First-principles data

[HSEsol] orthorhombic SiGe in Pnnm, (100)-oriented surface, 11.1 Å film, hydrogen-capped: VBM depth below vacuum = 5.16 eV
[PBEsol] Ag2SnTe3 in Cmc21, (100) surface, 20.2 Å film: VBM depth below vacuum = 4.68 eV
[HSE06] orthorhombic YNiO3 in Pnma, (001)-oriented surface, 10.3 Å film: VBM depth below vacuum = 6.39 eV
[sX-LDA] monoclinic AgIBr2 in C2/m, (100)-oriented surface, 14.7 Å film: VBM depth below vacuum = 6.54 eV
[PBEsol] tetragonal NaLi2AgI4 in I-42m, (100)-oriented surface, 9.9 Å film: VBM depth below vacuum = 5.97 eV
[HSE06] tetragonal Pb3SnSe4 in P4/mmm, (110)-oriented surface, 12.1 Å film: VBM depth below vacuum = 4.53 eV
[SOGGA] Sr2V2O7, (110) film, about 12 Å thick (on the ordered crystal's own axes), with S for the outermost O: VBM depth below vacuum = 6.31 eV
[LDA] Hg2SSe in I-42d, (110) surface, 10.6 Å film: VBM depth below vacuum = 5.48 eV
[SCAN+rVV10] monoclinic InAl4P2As3 in Cm, (010)-oriented surface, 8.0 Å film: VBM depth below vacuum = 5.72 eV
[rVV10] monoclinic HfTiS4 in C2/m, sheet, 2 layers (remark: doubtful: the cells may differ in a second way, such as a distortion that only some of them made, so their differences needn't come from the stated change): VBM depth below vacuum = 6.27 eV
[TM] trigonal KNaPH in P3m1, (11-20)-oriented surface, 7.4 Å film: VBM depth below vacuum = 2.77 eV
[HSE06] orthorhombic BaMnF4 in Cmc21, (010)-oriented surface, 22.6 Å film (remark: not the ground state): VBM depth below vacuum = 5.62 eV
[PBEsol] RbCa2Cl5 in Immm, (100) surface, 10.5 Å film: VBM depth below vacuum = 6.27 eV
[r2SCAN] rhombohedral KZn4P3 in R-3m, (11-20)-oriented surface, 10.0 Å film: VBM depth below vacuum = 4.33 eV
[HSE06] rhombohedral RbNbCl6 in R-3m, (11-20)-oriented surface, 14.4 Å film: VBM depth below vacuum = 8.30 eV
[PBEsol] tetragonal Cu2InAlTe4 in I-42m, (100)-oriented surface, 12.2 Å film: VBM depth below vacuum = 4.52 eV
[HISS] tetragonal MgZnO2 in P4/nmm, (100)-oriented surface, 7.5 Å film: VBM depth below vacuum = 5.80 eV
[r2SCAN] TlHBr2, (100) film, about 7 Å thick (on the ordered crystal's own axes), with I for the outermost Br: VBM depth below vacuum = 6.06 eV
[optB88-vdW] monoclinic In2GaAl2As5 in C2, (100)-oriented surface, 18.5 Å film: VBM depth below vacuum = 4.69 eV
[LDA] rhombohedral MgHfO3 in R-3, (10-11)-oriented surface, 17.5 Å film: VBM depth below vacuum = 6.60 eV
[LDA] orthorhombic InAlPAs in Pmm2, (100)-oriented surface, 10.2 Å film: VBM depth below vacuum = 5.25 eV
[r2SCAN+SOC] monoclinic Cu2HgGeS3Te in Cm, (010)-oriented surface, 11.9 Å film: VBM depth below vacuum = 5.53 eV
[SCAN] cassiterite (SnO2), (101)-oriented surface, 10.7 Å film: VBM depth below vacuum = 7.50 eV [experiment: SnO2 (P42/mnm): ionisation energy = 8.6 eV]
[WC] Li4CuNBr2 in Immm, (100) surface, 7.3 Å film: VBM depth below vacuum = 3.36 eV